Simulation summary

| Compound | Space group | Method | Computed band gap [eV] |
|---|---|---|---|
| tetragonal Li$_{2}$ZnIn$_{2}$ | No. 141 | r2SCAN | 0.00 |